{"compound": "strontium tin oxide (SrSnO3)", "space_group": "P21/m", "method": "DFT (r2SCAN)", "ΔE_hull [meV/atom]": 153, "E_coh per atom [eV per atom]": 5.04, "ρ [g cm⁻³]": 5.06, "heat of formation with spin-orbit effects included [eV per atom]": -2.325, "experimental value": "SrSnO3 (perovskite, Pnma): density 6.434 g/cm³ (from unit-cell volume)"}